crystal	space group	system	method	result	lab value
ordered BaSi0.5Ge0.5O3	P21	-	rigid-ion Morse (force field)	shear modulus (Hill average) 18.79 GPa; Young's modulus (Hill average) 48.14 GPa; highest zone-centre vibration of the computed cell 954.4 cm⁻¹; energy of mixing from BaSiO3 and BaGeO3 in the P212121 structure 2.662 meV/atom; Poisson's ratio (Hill average) 0.281; longitudinal speed of sound in a polycrystal 3.667 km/s	-
GaAlAsN	P3m1	-	PBEsol	density of states within about 0.2 eV of the Fermi level 0.151 states/eV per atom; mean Fermi velocity 3.962 10⁵ m/s; shear modulus (Hill average) 35.55 GPa; Young's modulus (Hill average) 94.94 GPa; elastic constant C11 127.4 GPa; elastic constant C12 82.62 GPa	-
LiLaTe2	R-3m	-	SCAN+rVV10	formation energy -1.53 eV/atom	-
anti-Ruddlesden-Popper Sr4Sb2O	-	-	MACE-MPA-0 (machine-learned potential)	shear modulus (Hill average) 26.60 GPa; Young's modulus (Hill average) 65.65 GPa; elastic constant C11 81.10 GPa; elastic constant C12 19.91 GPa; elastic constant C13 22.48 GPa; elastic constant C33 78.49 GPa	-
In3PTe2	I4/mmm	-	HSE06	volume 26.9 Å³/atom	-
Rb2AcBiS4	P2/m	at 6 GPa	HSE06	computed band gap 2.70 eV	-
ordered W0.5Mo0.5O3	R3m	-	HSE06	lattice constant a 5.385 Å; lattice constant c 13.35 Å; density 5.582 g/cm³; mean distance to the nearest neighbour 1.756 Å; shortest distance from W to its first shell of neighbours 1.764 Å; longest distance from W to its first shell of neighbours 1.764 Å	-
ordered In0.5Al0.5P0.5As0.5	P3m1	-4.5% uniaxial strain along [1-100], other dimensions held	PBEsol	computed band gap 0.98 eV	-
ordered Mg0.5Cd0.5S	P-4m2	-3.6% biaxial strain in the (001) plane, other dimensions held	BLYP	energy relative to the unstrained cell 25.48 meV/atom; mean in-plane stress, positive in tension -4.541 GPa	-
palmierite-type Ba3P2O8	-	+4.5% shear strain between [1-100] and [11-20]	r2SCAN	lowest optical phonon at the zone centre (negative if imaginary) 62.25 cm⁻¹; mean electronic relative permittivity 3.110; long-wavelength refractive index (mean over directions) 1.764	unstrained Ba3P2O8 (R-3m): refractive index = 1.514 (at 589 nm, least principal value)
VTa2N3	R32	-	PBEsol	volume 9.9 Å³/atom	-
stannite-type Ag2ZnGeS4	-	-	LDA	electron effective mass 0.10 m_e	-